Computed values

Within r²SCAN+rVV10, NaCa2IO6 (P21/c) is found to have a volume of 12 Å³ per atom. Within r2SCAN meta-GGA, Hf2TcRh (P4/mmm) is found to have a rigidity modulus of 87 GPa and an E of 227 GPa. a TiTa2C3(010) slab (Immm) was studied in DFT (PBEsol), where its surface energy γ equals 1.9 J m-2. Cu2ZnSiTeSe3 (P1) was studied in r²SCAN+rVV10, where its D_calc equals 5.49 g/cc, its formation energy ΔE_cp relative to the most competing phases equals 24 meV per atom and its cohesive energy E_c equals 3.57 eV per atom.